Calculations on Hf$_{6}$AlGaP [P$\bar{6}$, #174] with MACE-MPA-0 (machine-learned potential) yield a bulk modulus B$_{0}$ of 127 GPa. Calculations on Fr$_{2}$AsOF$_{5}$ [I4mm, #107] (uniaxially strained by -1.6% along [110]) with HSE06 (remark: doubtful) yield a hole eff. mass (directional harmonic avg.) of 2.770 m_e. Calculations on Mg$_{2}$TeCl$_{2}$ [P$\bar{3}$m1, #164] with r2SCAN+D3(BJ) yield a volume per atom of 24 A^3/atom. Experiment gives unstrained MnFeGe (MnGeNi type, hexagonal, P63/mmc) a = 4.104, c = 5.223 Å. With r²SCAN, we obtain for Ni2In-type MnFeGe (uniaxially strained by +2% along [1$\bar{1}$00]) a cell parameter a of 4.222 angstrom, a c-axis length of 5.219 angstrom, a mass density of 7.745 g cm⁻³, a mean distance to the closest neighbouring atom of 2.444 angstrom, a distance from Mn to its farthest first-shell neighbor of 2.936 angstrom and a mean ε$_{trans}$ of -1.855 %.